Calculated properties

1. Sc₇MoN₈ (space group P4/mmm), distant dopant pair: HSE06 hybrid DFT (remark: doubtful: it includes the strain energy of another functional's geometry) interaction energy of the pair (negative for attraction) -0.608 eV
2. ordered Cu₂ZnSnTe₀.₅S₂.₅Se (space group P1), distant dopant pair: r2SCAN+D3(BJ)-ATM interaction energy of the pair (negative for attraction) -0.125 eV
3. Sc₂PdPt₈Bi (space group Cm), near configuration: HISS (remark: doubtful: it includes the strain energy of another functional's geometry) interaction energy of the pair (negative for attraction) -0.332 eV
4. Li₅PbNb₂O₈ (space group P2), near configuration: SevenNet-0 (machine-learned potential) (remark: doubtful: a label or description may not fit the structure that was computed) interaction energy of the pair (negative for attraction) -0.739 eV
5. Cu₂As₂ClF₉ (space group P1), near configuration: TM (remark: not the ground state; doubtful: it includes the strain energy of another functional's geometry) interaction energy of the pair (negative for attraction) -0.362 eV
6. Ag₁₃Al₂Ga₁₁O₂₆ (space group P1̄), distant dopant pair: GGA-PBEsol interaction energy of the pair (negative for attraction) -0.004 eV
7. Ge₃Bi₁₂Si₂Te₁₉ (space group Cm), near configuration: PET-OMat-S (machine-learned potential) (remark: doubtful: it includes the strain energy of another functional's geometry) interaction energy of the pair (negative for attraction) -0.490 eV
8. Ta₉As₂Te₁₆ (space group P1), distant dopant pair: HISS (remark: doubtful: it includes the strain energy of another functional's geometry) interaction energy of the pair (negative for attraction) 0.205 eV
9. In₉Ga₃SbSe₁₁ (space group P3), distant dopant pair: rVV10 interaction energy of the pair (negative for attraction) -0.146 eV
10. K₈Au₂TeCl₅ (space group Fmm2), near configuration: HSE06 hybrid DFT (remark: doubtful: it includes the strain energy of another functional's geometry) interaction energy of the pair (negative for attraction) -2.338 eV
11. Ba₃Mn₃Zn₃Se₈S (space group Cm), distant dopant pair: PBE0 (remark: not the ground state; doubtful: it includes the strain energy of another functional's geometry) interaction energy of the pair (negative for attraction) -0.098 eV
12. CdGa₆N₂P₅ (space group Imm2), near configuration: PET-OMat-S (machine-learned potential) interaction energy of the pair (negative for attraction) -0.559 eV